DFT results

low-density a-InGaZnO4 (ρ = 5.24 g/cm³), Zn atom (bonded to 4 O; 2.97 Å from the defect) at an O vacancy holding two H (charge +2; as one H on metal and a hydroxyl; the missing O was bonded to 2 In and 1 Ga; nearest metals Ga at 1.8 Å, In at 2.3 Å, In at 2.4 Å, Ga at 3.2 Å and In at 3.4 Å)
functional: HSE06 on r2SCAN geometries
remark: such values missed their lab check; a learned potential made the glass
⁶⁷Zn C_Q: 20.0 MHz